Simulation summary

According to GGA-PBEsol, Bi2O6Se [No. 68] has a bulk modulus of 114 GPa.

According to r²SCAN, a neutral In-on-Ir antisite in Ti2Ir2In [P4/mbm] (40-atom cell) has a DOS within ~0.4 eV of EF of 0.524 states/eV per atom.

According to r²SCAN, F substituting for H (next to 2 K and 4 Rb) in Rb3KH4 [Pm-3m] (1 in 16) has a lattice parameter a of 5.899 Å, an average distance from the impurity site to the 6 nearest atoms of 2.855 Å and a relative change in mean atomic volume of -1.512 %.

At the vdW-DF3-opt2 level, substitutional Ga on the Zn site in Ca2Rh3Zn [No. 166] (site fraction 1/4) shows a DOS within ~0.4 eV of EF of 0.819 states/eV per atom.

According to GGA-PBEsol, γ-N3Nb4 [No. 139] has a DOS within ~0.4 eV of EF of 0.398 states/eV per atom.

According to r²SCAN+rVV10, a 2D form of BiSb2ScSe6 (remark: doubtful) has an ionization potential of 5.55 eV.

At the GGA-PBEsol level, a (110)-oriented ordered YTe0.5Se0.5 surface [No. 99] (14.5 Å thick) shows a γ_surf of 0.48 J/m2.

According to v2-sregTM, the (10-11) surface of Ru2Pt3 [R-3m] (7.0 Å film) has a workfunction of 5.25 eV.

According to HSEsol, ordered Ba1.5Sr1.5LaIn4 [No. 139] has a theoretical band gap of 0.00 eV.

According to PET-MAD-S 1.6 (machine-learned potential), Al5N6Y [No. 10] has a heat of formation of -1.39 eV per atom.

At the HSE06 level, CdCu2SiTe4 [No. 39] shows a theoretical band gap of 0.00 eV.

According to HSE06, substitutional As on the Te site in Cu2GeMgTe4 [No. 121] (25% As doping) has a theoretical widest gap in the density of states around EF of 0.711 eV and a theoretical ε(lowest unoccupied) − ε(highest occupied) of 0.000 eV.

According to HSE06, the (110) surface of chalcopyrite CuBSe2 [I-42d] (5.6 Å film) has a theoretical minimum vertical band gap of 1.935 eV.

At the PET-OMAD-S (machine-learned potential) level, a (110)-oriented ScTe surface [No. 129] (14.1 Å thick) shows a γ_surf of 0.44 J/m2.

At the r²SCAN+SOC level, AuCdCs2O [No. 2] shows a DOS within ~0.4 eV of EF of 0.181 states/eV per atom.

At the HSE06 level, a (100)-oriented CoMn3 surface [No. 139] (3.5 Å thick) shows a DOS within ~0.2 eV of EF of 0.300 states/eV per atom, a spin polarisation near the Fermi level of -15.14 % and a maximum site-projected spin moment of 4.132 Bohr magnetons.

At the HSE06 level, the (010) surface of Au3Ge2 [P-1] (21.0 Å film) (remark: doubtful: it includes the strain energy of another functional's geometry) shows a γ_surf of 0.55 J/m2.

According to r²SCAN+D3(BJ), Ag4CuIn [No. 8] has a DOS within ~0.4 eV of EF of 0.263 states/eV per atom.

According to HSE06, a (100)-oriented Br5ClCs2Ir surface [No. 107] (14.7 Å thick) has a maximum site-projected spin moment of 0.679 Bohr magnetons.

According to HSE06, a (101)-oriented Au4RuSc5 surface [No. 123] (12.9 Å thick) (remark: doubtful) has a DOS within ~0.2 eV of EF of 0.550 states/eV per atom.

According to HSE06, K2Li4LuSb4Sc [No. 12] has a theoretical band gap of 0.91 eV.

At the GGA-PBEsol level, substitutional Ag on the Ni site in Al2NiO4 [No. 141] (site fraction 1/4) shows a DOS within ~0.4 eV of EF of 0.386 states/eV per atom, a spin polarisation near the Fermi level of -80.94 %, a M_tot per cell of 6.997 Bohr magnetons and a maximum site-projected spin moment of 1.666 Bohr magnetons.

According to r²SCAN+D3(BJ), P2S15Se13Sn12Ti3 [No. 8] (near configuration) has a closest separation of the P atom pair of 3.793 Å.

At the HSE06 level, a neutral Sb-site vacancy (site 1 of 2) in Al6As3PSb2 [No. 156] (48 atoms per supercell, pure elements as reference) (remark: doubtful: it includes the strain energy of another functional's geometry) shows a ΔEf of 3.17 eV.